gaseous P(vinyl)3, name: trivinylphosphine
functional: ωB97X-D3(BJ)
ZPVE: 3.546 eV